{"compound": "chalcopyrite-type ZnSnP₂", "method": "GLLB-SC", "CBM effective mass [m_e]": 0.10}